We ran r2SCAN on melt-quenched amorphous Ca7Ti2La (remark: a learned potential made the glass; the alloy has partly unmixed; some cells are partly ordered) and found that its DC electrical resistivity at 300 K in the Kubo–Greenwood formalism is 135 uOhm cm.

When melt-quenched amorphous TaCuTi (atomic ratio Ta:Cu:Ti = 79:15:6) is calculated with r2SCAN (remark: a learned potential made the glass; some cells are partly ordered), the DC electrical resistivity at 300 K in the Kubo–Greenwood formalism is 146 uOhm cm.

When glassy WSiN (atomic ratio W:Si:N = 50:11:39) is calculated with r2SCAN (remark: a learned potential made the glass), the DC electrical resistivity at 300 K in the Kubo–Greenwood formalism is 324 uOhm cm.

We ran r2SCAN on amorphous Ti62N26Zn12 (remark: a learned potential made the glass; some cells are partly ordered) and found that its DC electrical resistivity at 300 K in the Kubo–Greenwood formalism is 237 uOhm cm.

When melt-quenched amorphous WB (atomic ratio W:B = 67:33) is calculated with r2SCAN (remark: a learned potential made the glass), the DC electrical resistivity at 300 K in the Kubo–Greenwood formalism is 160 uOhm cm.

We ran r2SCAN on glassy NiZrWN (atomic ratio Ni:Zr:W:N = 55:26:9:10) (remark: a learned potential made the glass) and found that its DC electrical resistivity at 300 K in the Kubo–Greenwood formalism is 200 uOhm cm.

When melt-quenched amorphous ZrCaHfCu (atomic ratio Zr:Ca:Hf:Cu = 41:27:23:9) is calculated with r2SCAN (remark: a learned potential made the glass; the alloy has partly unmixed), the DC electrical resistivity at 300 K in the Kubo–Greenwood formalism is 203 uOhm cm.

When melt-quenched amorphous NiWTaB (atomic ratio Ni:W:Ta:B = 50:24:14:12) is calculated with r2SCAN (remark: a learned potential made the glass), the DC electrical resistivity at 300 K in the Kubo–Greenwood formalism is 157 uOhm cm.

We ran r2SCAN on glassy Zr5IrN4 (remark: a learned potential made the glass) and found that its DC electrical resistivity at 300 K in the Kubo–Greenwood formalism is 403 uOhm cm.

When melt-quenched amorphous Cu4NbNiTiZr is calculated with r2SCAN (remark: a learned potential made the glass), the DC electrical resistivity at 300 K in the Kubo–Greenwood formalism is 168 uOhm cm.

We ran r2SCAN on glassy W5Si2N3 (remark: a learned potential made the glass) and found that its DC electrical resistivity at 300 K in the Kubo–Greenwood formalism is 291 uOhm cm.

We ran r2SCAN on glassy MoTiN (atomic ratio Mo:Ti:N = 47:20:33) (remark: a learned potential made the glass) and found that its DC electrical resistivity at 300 K in the Kubo–Greenwood formalism is 189 uOhm cm.

We ran r2SCAN on melt-quenched amorphous MoCuZr (atomic ratio Mo:Cu:Zr = 58:23:19) (remark: a learned potential made the glass) and found that its DC electrical resistivity at 300 K in the Kubo–Greenwood formalism is 132 uOhm cm.